First-principles data

Within r2SCAN+U, Cr2VO5 (space group Cc) (remark: the magnetic order is undecided) is found to have a maximum local moment m_max of 2.44 Bohr magnetons and a magnetic energy difference ΔE = E_other − EFM (lowest-energy other order) of 0.0 meV per magnetic atom.